an O vacancy near the interface between amorphous Al2O3 and monolayer MoS2, Al2O3 on top (within a-Al2O3, 6.2 Å beyond interface 1, first shell of 3 Al) was studied in r2SCAN+rVV10 (remark: one site in one model; one charge is only metastable; a nearby site is lower; a lower state of another sort isn't counted; includes a wider rearrangement of the stack; not converged with the cell's size; a lower structure may be missing; the same calculation in HSE06 missed its lab check), where its trap energy above the valence band of 1L MoS2, +2/+1 transition equals 3.09 eV and its trap energy above the valence band of 1L MoS2, +2/0 transition equals 2.67 eV.